DFT results

1. amorphous HfO$_2$ with 6.7 OH per nm², then with OH replaced by Cl at 3.3 per nm², recoil ejection of HfCl2 from the surface, outward-normal kick to the whole HfCl$_2$ group incl. shared ligands, 5 Hf-O and 2 Cl-Hf bonds to the surface, Hf 3.39 Å below the highest atom, 1.19 nm² cell, 0 K: r2SCAN (remark: a learned potential made the glass) mean Hf-O bond length between it and the substrate before the kick 2.10 Å, mean Cl-Hf bond length between it and the substrate before the kick 2.58 Å, pre-kick mean Hf-Cl bond length in the group 2.78 Å, group Bader charge q$_{Bader}$ before recoil 1.18 e, net atomic charge from Bader analysis of the Hf atom about to be kicked 2.58 e, mean partial charge from Bader analysis on the hafnium attached to it before momentum transfer 2.58 e